{"compound": "SiC", "space_group": "P63mc", "system": "W on Si's site at the Si core of the basal 90° Shockley partial, 4H polytype, Burgers vector 1/3⟨1-100⟩, line along ⟨11-20⟩, glide plane (0001), core structure: glide set, with the double-period reconstruction, one defect per 12.3 Å of line", "method": "HSE06 on r²SCAN geometries", "remark": "not checked against measurements", "charge transition level ε(+1/0) in the bulk, relative to the VBM [eV]": 1.69, "charge transition level ε(0/-1) in the bulk, relative to the VBM [eV]": 3.13}